Simulation summary

r2SCAN+U+rVV10 run on Cs2CrCl4F2 (space group C2/m) finished: m(Cr) = 1.68 μ_B
r2SCAN+rVV10 run on Ba2NiIr (space group R3m) finished: m(Ni) = 0.08 μ_B